DFT results

With r2SCAN with HSE06 band edges, we obtain for a beryllium substitutional on boron (Be_B) in Ba3BO3As (P6_3/mmc) (defect formation energy minimized over growth conditions) a formation energy with the Fermi level at midgap of -0.10 eV.

With r2SCAN with HSE06 band edges, we obtain for Sb on Sn's site in BaSn(PO4)2 (C2/m) (in the growth that favours it most) a formation energy with the Fermi level at midgap of 0.03 eV.

Calculations on a manganese substitutional on gallium (Mn_Ga) in Ga3Sr3SbSi2O14 (P321) (defect formation energy minimized over growth conditions) with r2SCAN with HSE06 band edges (remark: further charges may be stable) yield a formation energy with the Fermi level at midgap of 0.31 eV.

Calculations on Sb on Sn's site in SnGe3O8 (Immm) (in the growth that favours it most) with r2SCAN with HSE06 band edges (remark: further charges may be stable) yield a formation energy with the Fermi level at midgap of -1.08 eV.

Calculations on Ti on La's site in La2Ti2SiO9 (C2/m) (site 4i at 0.11 0 0.69, in the growth that favours it most) with r2SCAN with HSE06 band edges (remark: further charges may be stable) yield a formation energy with the Fermi level at midgap of -0.22 eV.

With r2SCAN+rVV10 with HSE06 band edges, we obtain for interstitial Cd in MgCd2Te3 (Cc) (in the growth that favours it most) (remark: further charges may be stable) a formation energy with the Fermi level at midgap of 1.06 eV.

With r2SCAN with HSE06 band edges, we obtain for an antimony substitutional on germanium (Sb_Ge) in ZrCaGeO5 (P-1) (defect formation energy minimized over growth conditions) a formation energy with the Fermi level at midgap of 1.28 eV.

Calculations on a silicon substitutional on arsenic (Si_As) in KAsF6 (R-3m) (defect formation energy minimized over growth conditions) with r2SCAN with HSE06 band edges (remark: further charges may be stable) yield a formation energy with the Fermi level at midgap of 0.01 eV.

Calculations on a magnesium substitutional on scandium (Mg_Sc) in B-type Sc2O3 (4i site at (0.47, 0, 0.18), under the growth conditions most favorable for the defect) with r2SCAN with HSE06 band edges yield a formation energy with the Fermi level at midgap of -0.07 eV.

With r2SCAN+rVV10 with HSE06 band edges, we obtain for Se vacancy in As2TeSe2 (C2/m) (site 4i at 0.14 0 0.97, in the growth that favours it most) (remark: further charges may be stable) a formation energy with the Fermi level at midgap of 1.18 eV.

Calculations on Si on Al's site in SrAl2O4 (P63) (site 6c at 0.02 0.34 0.7, in the growth that favours it most) with r2SCAN with HSE06 band edges yield a formation energy with the Fermi level at midgap of -0.91 eV.

Calculations on Tb on Te's site in Te2SO7 (Pmn21) (in the growth that favours it most) with r2SCAN+rVV10 with HSE06 band edges (remark: The perfect crystal gains by a distortion that a defect or a carrier set off in another calculation, so it is probably unstable at 0 K, and these numbers are for the undistorted form) yield a formation energy with the Fermi level at midgap of 0.18 eV.